Simulation summary

We ran transition-state theory on ωB97M-V//r²SCAN+rVV10 on the reaction [C4H9S]* + HfCl4 → Cl* + [C4H9S]HfCl3* at a full inhibitor layer of butanethiol (bound by BuSH + OH* → C4H9S* + H2O; 3.8 per nm²) on (1̄11) facet of monoclinic HfO₂ bearing 2.3 terminal and 2.3 bridging hydroxyl (OH) groups per square nanometer (1.31 nm² cell, gas at 10 Pa) (remark: not checked against measurements; from a constrained structure, not a true saddle; in the adsorbed product the ligand only bridges to the surface; the top may be a constrained point on the way into the layer; the top of the way in, as none of the reaction's own was located; with estimated vibrations) and found that its log10 of the backward rate constant (s⁻¹) at 250 °C is -0.9.
When the reaction [C4H9S]* + MoCl5 → Cl* + [C4H9S]MoCl4* at a full inhibitor layer of butanethiol (bound by BuSH → C4H9S* + ½ H2; 5.3 per nm²), less one molecule per cell, on W(110)-(2×1)-O (0.5 ML, threefold hollow sites) (1.70 nm² cell, gas at 10 Pa) is calculated with transition-state theory on r²SCAN+rVV10 (remark: not checked against measurements; each molecule is taken to wait as the bound ion; from a constrained structure, not a true saddle; the reference layer relaxed to a lower form; the top may be a constrained point on the way into the layer; with estimated vibrations), the log10 of the backward rate constant (s⁻¹) at 400 °C is 10.6.
We ran transition-state theory on optB88-vdW//r²SCAN+rVV10 on the reaction Ru(CO)3(dmbd·H)* + H2 → Ru(CO)2(dmbd·H)(H2)* + CO on TiN(111), with a full layer of O in the places of the next N, and H on one O in three, carrying the product of O-H* + Ru(dmbd)(CO)3 → O-Ru(CO)3(dmbd·H)* (0.93 nm² cell, gas at 10 Pa) (remark: not checked against measurements; a structure isn't fully relaxed) and found that its log10 of the backward rate constant (s⁻¹) at 250 °C is 11.3, its activation energy from the local Arrhenius slope for gaseous product desorption at 250 °C is 0.30 eV and its log10 of the first-order rate constant for desorption of the gaseous product in s⁻¹ at 250 °C is 11.6.
We ran transition-state theory on rev-vdW-DF2//r²SCAN+rVV10 on the reaction C7H5O2* → C7H5O* + O* at a full inhibitor layer of benzoic acid (bound by PhCOOH → C7H5O2* + ½ H2; 5.4 per nm²) on bare Cu(111) slab (1.48 nm² cell) (remark: r2SCAN+rVV10 missed its lab check on layers' densities and losses; other bonds change too; the products may lie far above their lowest places; with estimated vibrations) and found that its log10 of the backward rate constant (s⁻¹) at 250 °C is 10.6.
We ran transition-state theory on r²SCAN+rVV10 on the reaction Ru(EtCp)2 → C14H17Ru* + H* (by C-H scission; Ru(EtCp)2 = bis(ethylcyclopentadienyl)ruthenium) at a full inhibitor layer of benzoic acid (bound by PhCOOH → C7H5O2* + ½ H2; 1.9 per nm²), less one molecule per cell, on bare Ru(0001) (1.57 nm² cell, gas at 10 Pa) (remark: not checked against measurements; an unconfirmed saddle; no path to this product was searched; the inhibitors move aside, over an unknown barrier; with estimated vibrations) and found that its log10 of the backward rate constant (s⁻¹) at 250 °C is -4.4.
We ran transition-state theory on r²SCAN+rVV10 on the reaction [C2H5O]* + MoCl5 → Cl* + [C2H5O]MoCl4 at a full inhibitor layer of ethanol (bound by EtOH → C2H5O* + H*; 5.1 per nm²) on bare TiSi₂(001) in the C54 phase (1.57 nm² cell, gas at 10 Pa) (remark: not checked against measurements; an unconfirmed saddle; the slab has a lower form; with estimated vibrations) and found that its log10 of the backward rate constant (s⁻¹) at 400 °C is 6.5 and its log10 of the reaction probability per surface collision at 400 °C is -2.0.
When the reaction O-H* + MoO2(acac)2 → O-MoO2(acac)* + Hacac (MoO2(acac)2 = bis(acetylacetonato)dioxomolybdenum) at a full inhibitor layer of bis(dimethylamino)dimethylsilane (bound by SiMe2(NMe2)2 + H* → SiC4H12N* + C2H7N; 1.8 per nm²) on a-Al₂O₃ slab with 7.2 surface OH per nm² (1.11 nm² cell, gas at 10 Pa) is calculated with transition-state theory on rev-vdW-DF2//r²SCAN+rVV10 (remark: not checked against measurements; a higher saddle may lie on the way; an unconfirmed saddle; one patch of a glass that a learned potential made; the slab has a lower form; with estimated vibrations), the log10 of the backward rate constant (s⁻¹) at 250 °C is -2.0 and the log10 of the reaction probability per surface collision at 250 °C is -12.1.
When the reaction O-H* + Mo(NMe2)4 → O-Mo(NMe2)3* + HNMe2 (Mo(NMe2)4 = tetrakis(dimethylamido)molybdenum) on model ruthenium native oxide, disordered RuO₂ on Ru(0001), OH density 3.8 per nm² (1.57 nm² cell, gas at 10 Pa) is calculated with transition-state theory on optB88-vdW//r²SCAN+rVV10 (remark: r2SCAN+rVV10 missed its lab check on sticking probabilities; a lower path may exist; its electronic state is in doubt; one patch of a glass that a learned potential made), the log10 of the backward rate constant (s⁻¹) at 250 °C is 10.4 and the log10 of the reaction probability per surface collision at 250 °C is 0.0.
When the reaction Mo(MeCp)(CO)(NO)* + H2 → MoH(MeCp)(CO)(NO)* + H* (with that H on an atom that held the fragment, with further changes of bonds) on amorphous MoO3 with 4.1 OH per nm² (a model of molybdenum's native oxide), carrying the product of Mo(MeCp)(CO)2(NO) → Mo(MeCp)(CO)(NO)* + CO (1.46 nm² cell, gas at 10 Pa) is calculated with transition-state theory on r²SCAN+rVV10 (remark: not checked against measurements; a spin crossing wasn't calculated; one patch of a glass that a learned potential made; other bonds change too; the precursor's own reaction is doubtful), the log10 of the backward rate constant (s⁻¹) at 250 °C is 1.6.